Calculated properties

- BaGe2P2 in P42mc, holes: r2SCAN + spin-orbit coupling (remark: The undoped crystal's own electrons and holes change the coefficient by 10 μV/K or more up to 10¹⁸ per cm³ at 900 K, and the second set's often at heavier doping and lower temperature too. Those values hang on the gap, and on giving electrons and holes the same relaxation time. r2SCAN usually makes a gap too narrow. HSE06 gives these bands a gap of 1.25 eV) Seebeck coefficient at 900 K and a carrier concentration of 1e+18 cm⁻³ 421 uV/K, Seebeck coefficient at 900 K and a carrier concentration of 1e+19 cm⁻³ 342 uV/K, Seebeck coefficient at 900 K and a carrier concentration of 1e+20 cm⁻³ 177 uV/K, Seebeck coefficient at 900 K and a carrier concentration of 1e+21 cm⁻³ 96 uV/K
- SrGaGeH in P3m1, electrons: HSE06 + spin-orbit coupling Seebeck coefficient at 900 K and a carrier concentration of 1e+18 cm⁻³ -607 uV/K, Seebeck coefficient at 900 K and a carrier concentration of 1e+19 cm⁻³ -437 uV/K, Seebeck coefficient at 900 K and a carrier concentration of 1e+20 cm⁻³ -244 uV/K, Seebeck coefficient at 900 K and a carrier concentration of 1e+21 cm⁻³ -90 uV/K
- CdSbS$_{2}$Br in C2/m, conduction electrons: HSE06 + spin-orbit coupling Seebeck coefficient at 900 K and a carrier concentration of 1e+18 cm⁻³ -640 uV/K, Seebeck coefficient at 900 K and a carrier concentration of 1e+19 cm⁻³ -442 uV/K, Seebeck coefficient at 900 K and a carrier concentration of 1e+20 cm⁻³ -245 uV/K, Seebeck coefficient at 900 K and a carrier concentration of 1e+21 cm⁻³ -48 uV/K
- Ti$_{3}$Sn$_{7}$O$_{20}$ in Cmmm, conduction electrons: HSE06 + spin-orbit coupling Seebeck coefficient at 900 K and a carrier concentration of 1e+18 cm⁻³ -713 uV/K, Seebeck coefficient at 900 K and a carrier concentration of 1e+19 cm⁻³ -515 uV/K, Seebeck coefficient at 900 K and a carrier concentration of 1e+20 cm⁻³ -318 uV/K, Seebeck coefficient at 900 K and a carrier concentration of 1e+21 cm⁻³ -133 uV/K
- Y$_{3}$BiO$_{6}$ in R$\bar{3}$, mobile holes (h⁺): HSE06 + spin-orbit coupling Seebeck coefficient at 900 K and a carrier concentration of 1e+18 cm⁻³ 744 uV/K, Seebeck coefficient at 900 K and a carrier concentration of 1e+19 cm⁻³ 545 uV/K, Seebeck coefficient at 900 K and a carrier concentration of 1e+20 cm⁻³ 346 uV/K, Seebeck coefficient at 900 K and a carrier concentration of 1e+21 cm⁻³ 138 uV/K
- MgSc$_{2}$HfO$_{6}$ in R3, mobile holes (h⁺): r2SCAN + spin-orbit coupling (remark: The holes are so heavy that they may hop rather than move in bands, which the calculation assumes) Seebeck coefficient at 900 K and a carrier concentration of 1e+18 cm⁻³ 910 uV/K, Seebeck coefficient at 900 K and a carrier concentration of 1e+19 cm⁻³ 712 uV/K, Seebeck coefficient at 900 K and a carrier concentration of 1e+20 cm⁻³ 513 uV/K, Seebeck coefficient at 900 K and a carrier concentration of 1e+21 cm⁻³ 314 uV/K
- BaSrZn$_{2}$O$_{2}$Te$_{2}$ in P3m1, conduction electrons: HSE06 + spin-orbit coupling Seebeck coefficient at 900 K and a carrier concentration of 1e+18 cm⁻³ -513 uV/K, Seebeck coefficient at 900 K and a carrier concentration of 1e+19 cm⁻³ -326 uV/K, Seebeck coefficient at 900 K and a carrier concentration of 1e+20 cm⁻³ -203 uV/K, Seebeck coefficient at 900 K and a carrier concentration of 1e+21 cm⁻³ -109 uV/K
- Ca3BiAs in Pmmn, holes: HSE06 + spin-orbit coupling Seebeck coefficient at 900 K and a carrier concentration of 1e+18 cm⁻³ 304 uV/K, Seebeck coefficient at 900 K and a carrier concentration of 1e+19 cm⁻³ 430 uV/K, Seebeck coefficient at 900 K and a carrier concentration of 1e+20 cm⁻³ 244 uV/K, Seebeck coefficient at 900 K and a carrier concentration of 1e+21 cm⁻³ 99 uV/K
- CuAlSnS$_{4}$ in Imma, mobile holes (h⁺): r2SCAN + spin-orbit coupling (remark: The undoped crystal's own electrons and holes change the coefficient by 10 μV/K or more up to 10¹⁸ per cm³ at 600 K and up to 10¹⁹ at 900 K, and the second set's often at heavier doping and lower temperature too. Those values, of which some even have their sign reversed, hang on the gap, and on giving electrons and holes the same relaxation time. r2SCAN usually makes a gap too narrow. HSE06 gives these bands a gap of 1.46 eV) Seebeck coefficient at 900 K and a carrier concentration of 1e+18 cm⁻³ -76 uV/K, Seebeck coefficient at 900 K and a carrier concentration of 1e+19 cm⁻³ 475 uV/K, Seebeck coefficient at 900 K and a carrier concentration of 1e+20 cm⁻³ 400 uV/K, Seebeck coefficient at 900 K and a carrier concentration of 1e+21 cm⁻³ 204 uV/K
- SrCaGa$_{4}$O$_{8}$ in Imm2, mobile holes (h⁺): r2SCAN + spin-orbit coupling Seebeck coefficient at 900 K and a carrier concentration of 1e+18 cm⁻³ 852 uV/K, Seebeck coefficient at 900 K and a carrier concentration of 1e+19 cm⁻³ 654 uV/K, Seebeck coefficient at 900 K and a carrier concentration of 1e+20 cm⁻³ 456 uV/K, Seebeck coefficient at 900 K and a carrier concentration of 1e+21 cm⁻³ 260 uV/K
- Al$_{8}$SbAs$_{7}$ in F$\bar{4}$3m, mobile holes (h⁺): HSE06 + spin-orbit coupling Seebeck coefficient at 900 K and a carrier concentration of 1e+18 cm⁻³ 640 uV/K, Seebeck coefficient at 900 K and a carrier concentration of 1e+19 cm⁻³ 442 uV/K, Seebeck coefficient at 900 K and a carrier concentration of 1e+20 cm⁻³ 253 uV/K, Seebeck coefficient at 900 K and a carrier concentration of 1e+21 cm⁻³ 103 uV/K
- Cu$_{3}$VTe$_{3}$S in R3m, conduction electrons: r2SCAN + spin-orbit coupling (remark: The undoped crystal's own electrons and holes change the coefficient by 10 μV/K or more up to 10¹⁹ per cm³ at 600 K and up to 10²⁰ at 900 K, and the second set's often at heavier doping and lower temperature too. Those values, of which some even have their sign reversed, hang on the gap, and on giving electrons and holes the same relaxation time. r2SCAN usually makes a gap too narrow. HSE06 gives these bands a gap of 0.99 eV) Seebeck coefficient at 900 K and a carrier concentration of 1e+18 cm⁻³ 241 uV/K, Seebeck coefficient at 900 K and a carrier concentration of 1e+19 cm⁻³ 118 uV/K, Seebeck coefficient at 900 K and a carrier concentration of 1e+20 cm⁻³ -392 uV/K, Seebeck coefficient at 900 K and a carrier concentration of 1e+21 cm⁻³ -254 uV/K
- InAlN2 in Pmc21, electrons: HSE06 + spin-orbit coupling Seebeck coefficient at 900 K and a carrier concentration of 1e+18 cm⁻³ -445 uV/K, Seebeck coefficient at 900 K and a carrier concentration of 1e+19 cm⁻³ -252 uV/K, Seebeck coefficient at 900 K and a carrier concentration of 1e+20 cm⁻³ -95 uV/K
- B$_{6}$P in R$\bar{3}$m, mobile holes (h⁺): r2SCAN + spin-orbit coupling Seebeck coefficient at 900 K and a carrier concentration of 1e+18 cm⁻³ 777 uV/K, Seebeck coefficient at 900 K and a carrier concentration of 1e+19 cm⁻³ 579 uV/K, Seebeck coefficient at 900 K and a carrier concentration of 1e+20 cm⁻³ 381 uV/K, Seebeck coefficient at 900 K and a carrier concentration of 1e+21 cm⁻³ 190 uV/K
- Hg$_{5}$SeS$_{4}$ in P3m1, conduction electrons: r2SCAN + spin-orbit coupling (remark: The undoped crystal's own electrons and holes change the coefficient by 10 μV/K or more up to 10¹⁹ per cm³ at 300 K, up to 10¹⁹ at 600 K and up to 10¹⁹ at 900 K, and the second set's often at heavier doping and lower temperature too. Those values hang on the overlap, and on giving electrons and holes the same relaxation time. r2SCAN can close a real gap. HSE06 gives these bands a gap of 0.06 eV) Seebeck coefficient at 900 K and a carrier concentration of 1e+18 cm⁻³ -82 uV/K, Seebeck coefficient at 900 K and a carrier concentration of 1e+19 cm⁻³ -89 uV/K, Seebeck coefficient at 900 K and a carrier concentration of 1e+20 cm⁻³ -63 uV/K
- Mg$_{2}$Pt$_{3}$O$_{8}$ in C2/m, conduction electrons: r2SCAN + spin-orbit coupling Seebeck coefficient at 900 K and a carrier concentration of 1e+18 cm⁻³ -784 uV/K, Seebeck coefficient at 900 K and a carrier concentration of 1e+19 cm⁻³ -586 uV/K, Seebeck coefficient at 900 K and a carrier concentration of 1e+20 cm⁻³ -388 uV/K, Seebeck coefficient at 900 K and a carrier concentration of 1e+21 cm⁻³ -189 uV/K
- BaIr$_{2}$B$_{2}$ in I4/mmm, conduction electrons: HSE06 + spin-orbit coupling Seebeck coefficient at 900 K and a carrier concentration of 1e+18 cm⁻³ 8 uV/K, Seebeck coefficient at 900 K and a carrier concentration of 1e+19 cm⁻³ 8 uV/K, Seebeck coefficient at 900 K and a carrier concentration of 1e+20 cm⁻³ 8 uV/K, Seebeck coefficient at 900 K and a carrier concentration of 1e+21 cm⁻³ 4 uV/K
- Sn$_{2}$S$_{3}$ in P2$_{1}$/m, conduction electrons: HSE06 + spin-orbit coupling Seebeck coefficient at 900 K and a carrier concentration of 1e+18 cm⁻³ -572 uV/K, Seebeck coefficient at 900 K and a carrier concentration of 1e+19 cm⁻³ -475 uV/K, Seebeck coefficient at 900 K and a carrier concentration of 1e+20 cm⁻³ -284 uV/K, Seebeck coefficient at 900 K and a carrier concentration of 1e+21 cm⁻³ -123 uV/K
- Hf$_{7}$TiO$_{16}$ in P1, conduction electrons: r2SCAN + spin-orbit coupling (remark: The electrons are so heavy that they may hop rather than move in bands, which the calculation assumes) Seebeck coefficient at 900 K and a carrier concentration of 1e+18 cm⁻³ -830 uV/K, Seebeck coefficient at 900 K and a carrier concentration of 1e+19 cm⁻³ -632 uV/K, Seebeck coefficient at 900 K and a carrier concentration of 1e+20 cm⁻³ -433 uV/K, Seebeck coefficient at 900 K and a carrier concentration of 1e+21 cm⁻³ -231 uV/K
- TlCu$_{2}$TaS$_{4}$ in Ama2, conduction electrons: r2SCAN + spin-orbit coupling Seebeck coefficient at 900 K and a carrier concentration of 1e+18 cm⁻³ -734 uV/K, Seebeck coefficient at 900 K and a carrier concentration of 1e+19 cm⁻³ -536 uV/K, Seebeck coefficient at 900 K and a carrier concentration of 1e+20 cm⁻³ -339 uV/K, Seebeck coefficient at 900 K and a carrier concentration of 1e+21 cm⁻³ -150 uV/K
- ZrGeSe3S in Cmc21, n-type carriers: HSE06 + spin-orbit coupling Seebeck coefficient at 900 K and a carrier concentration of 1e+18 cm⁻³ -679 uV/K, Seebeck coefficient at 900 K and a carrier concentration of 1e+19 cm⁻³ -486 uV/K, Seebeck coefficient at 900 K and a carrier concentration of 1e+20 cm⁻³ -290 uV/K, Seebeck coefficient at 900 K and a carrier concentration of 1e+21 cm⁻³ -105 uV/K
- β-Ca$_{2}$SiO$_{4}$, mobile holes (h⁺): HSE06 + spin-orbit coupling (remark: The holes are so heavy that they may hop rather than move in bands, which the calculation assumes) Seebeck coefficient at 900 K and a carrier concentration of 1e+18 cm⁻³ 845 uV/K, Seebeck coefficient at 900 K and a carrier concentration of 1e+19 cm⁻³ 647 uV/K, Seebeck coefficient at 900 K and a carrier concentration of 1e+20 cm⁻³ 448 uV/K, Seebeck coefficient at 900 K and a carrier concentration of 1e+21 cm⁻³ 249 uV/K
- BaYAuTe$_{2}$Se in Cmcm, mobile holes (h⁺): r2SCAN + spin-orbit coupling (remark: The undoped crystal's own electrons and holes change the coefficient by 10 μV/K or more up to 10¹⁸ per cm³ at 900 K, and the second set's often at heavier doping and lower temperature too. Those values hang on the gap, and on giving electrons and holes the same relaxation time. r2SCAN usually makes a gap too narrow. HSE06 gives these bands a gap of 1.18 eV) Seebeck coefficient at 900 K and a carrier concentration of 1e+18 cm⁻³ 500 uV/K, Seebeck coefficient at 900 K and a carrier concentration of 1e+19 cm⁻³ 359 uV/K, Seebeck coefficient at 900 K and a carrier concentration of 1e+20 cm⁻³ 187 uV/K, Seebeck coefficient at 900 K and a carrier concentration of 1e+21 cm⁻³ 77 uV/K
- BiB$_{2}$O$_{4}$F in P3$_{2}$, mobile holes (h⁺): HSE06 + spin-orbit coupling Seebeck coefficient at 900 K and a carrier concentration of 1e+18 cm⁻³ 853 uV/K, Seebeck coefficient at 900 K and a carrier concentration of 1e+19 cm⁻³ 655 uV/K, Seebeck coefficient at 900 K and a carrier concentration of 1e+20 cm⁻³ 456 uV/K, Seebeck coefficient at 900 K and a carrier concentration of 1e+21 cm⁻³ 256 uV/K